When Ti3Co5Al2 (P4/mmm) is calculated with PBEsol, the formation energy is -0.52 eV per atom.

When a neutral Au vacancy (5-fold site) in Ba2Au3InGa4 (P-4m2) (30-atom cell, from the pure elements) is calculated with PET-OMat-S (machine-learned potential), the formation energy is 1.70 eV.

We ran LDA on zinc substituting for gallium in ordered In0.25Ga0.25Al0.5P (P2221) (substituted fraction x = 1/4) (remark: doubtful) and found that its net spin moment of the cell is 0.001 μB and its largest spin moment on one atom is 0.001 μB.

When ordered Ba0.5Ca0.5Ni2Ge (P-6m2) is calculated with PET-OMat-S (machine-learned potential), the formation energy is -0.40 eV per atom.

We ran HSE06 on a neutral selenium interstitial in lithium hydrogen selenide (Cc) (72-atom host supercell) and found that its largest shift of a host atom is 1.555 Å.

When cadmium substituting for zirconium in beta-zirconium monosilicide (dopant: Cd, 8.33%) is calculated with r2SCAN, the density of states within about 0.4 eV of the Fermi level is 0.369 states/eV per atom.

When a neutral N vacancy (site 3 of 4) in KCN4HO5 (Cc) (24-atom cell, from the pure elements) is calculated with LAK (remark: doubtful: it includes the strain energy of another functional's geometry), the formation energy is 1.84 eV.

We ran LDA on a Cr8N(100) slab (P42/mnm) (film 8.2 angstroms in thickness) and found that its density of states within about 0.2 eV of the Fermi level is 1.088 states/eV per atom.